First-principles data

Task: estimate the LDA result for Cl1 H2 Na2 Sb1 in Pm, No. 6 (at 2 GPa).
Answer: computed band gap E<sub>g</sub> 0.26 eV

Q: What does PBEsol give for Ga4 S1 Se2 Te1 in Cm, No. 8 (+2.4% biaxial strain in (001), no Poisson relaxation)?
A: The computed band gap E<sub>g</sub> is 0.52 eV.

Task: estimate the HSE06 result for Si3GeO8 in Cmmm.
Answer: computed band gap E<sub>g</sub> 5.98 eV

Q: What does HSE03 give for O6 Sb1 Sr1 Ta1 in F-43m, No. 216 (in the unit cell of CaTaSbO<sub>6</sub>)?
A: The computed band gap E<sub>g</sub> is 4.60 eV.